First-principles data

CCHC(CC)CHCHCC* → CCHCCHCHCC* + C2* on Ru(0001) precovered with 7.9 O atoms/nm², 1.02 nm² cell | rev-vdW-DF2 (remark: the layer rearranges into a higher form than its reference, and a lower one may exist) | breaking C–C bond length in the transition state: 2.10 Å | ν‡ (magnitude of the imaginary frequency, fixed slab): 196 cm^-1 | net Bader charge on the adsorbate in the activated complex: -1.41 e | ZPE difference between transition state and initial state: -0.07 eV
dissociation step *CCHCHCHC → *CHCHCHC + *C on the (111) facet of Rh | rev-vdW-DF2 | breaking C–C bond length in the transition state: 2.31 Å | ν‡ (magnitude of the imaginary frequency, fixed slab): 150 cm^-1 | net Bader charge on the adsorbate in the activated complex: -0.70 e | ZPE difference between transition state and initial state: -0.07 eV
elementary step CCC* → C2* + C* on Al3Sc(111) with mixed Al/Sc termination | rev-vdW-DF2 | breaking C–C bond length in the transition state: 1.82 Å | ν‡ (magnitude of the imaginary frequency, fixed slab): 285 cm^-1 | ZPE difference between transition state and initial state: -0.07 eV
splitting of CH3N(C)CH2C(CH)O* into co-products CH3N(C)CH2CO* and CH* on the (111) face of nickel | rev-vdW-DF2 | breaking C–C bond length in the transition state: 1.88 Å | ν‡ (magnitude of the imaginary frequency, fixed slab): 369 cm^-1 | net Bader charge on the adsorbate in the activated complex: -0.92 e | ZPE difference between transition state and initial state: -0.07 eV
splitting of C2H5* into co-products CH3* and CH2* on the (110) face of molybdenum | rev-vdW-DF2 | breaking C–C bond length in the transition state: 2.16 Å | ν‡ (magnitude of the imaginary frequency, fixed slab): 567 cm^-1 | net Bader charge on the adsorbate in the activated complex: -0.78 e | ZPE difference between transition state and initial state: -0.14 eV
CH3C(C)CH(ads) → CH3CC(ads) + CH(ads) on mixed-terminated (Al/Ni) NiAl(110) | rev-vdW-DF2 | breaking C–C bond length in the transition state: 2.27 Å | ν‡ (magnitude of the imaginary frequency, fixed slab): 226 cm^-1 | net Bader charge on the adsorbate in the activated complex: -2.48 e | ZPE difference between transition state and initial state: -0.10 eV
elementary step CCC* → C2* + C* on NiSi(111) with mixed Ni/Si termination | rev-vdW-DF2 (remark: a much lower path may exist) | breaking C–C bond length in the transition state: 2.12 Å | ν‡ (magnitude of the imaginary frequency, fixed slab): 367 cm^-1 | net Bader charge on the adsorbate in the activated complex: -3.46 e | ZPE difference between transition state and initial state: -0.07 eV
C–C bond cleavage in C2* to give 2 C* on Ir(111) | rev-vdW-DF2 | breaking C–C bond length in the transition state: 2.25 Å | ν‡ (magnitude of the imaginary frequency, fixed slab): 232 cm^-1 | net Bader charge on the adsorbate in the activated complex: -0.74 e | ZPE difference between transition state and initial state: -0.03 eV
the reaction CHCCHCHCHC* → CHCCH* + CHCHC* on Si-terminated IrSi(011) (axes b < a < c) | rev-vdW-DF2 | breaking C–C bond length in the transition state: 2.41 Å | ν‡ (magnitude of the imaginary frequency, fixed slab): 325 cm^-1 | net Bader charge on the adsorbate in the activated complex: -1.72 e | ZPE difference between transition state and initial state: -0.13 eV
splitting of CH3CH2C(O)CCHCHC* into co-products CH3CH2CO* and CCHCHC* on the (0001) face of cobalt | rev-vdW-DF2 | breaking C–C bond length in the transition state: 1.90 Å | ν‡ (magnitude of the imaginary frequency, fixed slab): 257 cm^-1 | net Bader charge on the adsorbate in the activated complex: -1.36 e | ZPE difference between transition state and initial state: -0.04 eV
reaction star-C4* → CCC* + C* on Si-terminated PtSi(011) (axes b < a < c), star-C4: three bare carbon atoms around a fourth | rev-vdW-DF2 (remark: the surface itself rearranges) | breaking C–C bond length in the transition state: 2.18 Å | ν‡ (magnitude of the imaginary frequency, fixed slab): 339 cm^-1 | net Bader charge on the adsorbate in the activated complex: -3.39 e | ZPE difference between transition state and initial state: -0.05 eV
dissociation step CCHCHCCHC(a) → CCHCHC(a) + CHC(a) on the Si-terminated C49-TiSi2(021) slab (bulk cell with a < c < b) | rev-vdW-DF2 | breaking C–C bond length in the transition state: 2.11 Å | ν‡ (magnitude of the imaginary frequency, fixed slab): 234 cm^-1 | net Bader charge on the adsorbate in the activated complex: -4.46 e | ZPE difference between transition state and initial state: -0.08 eV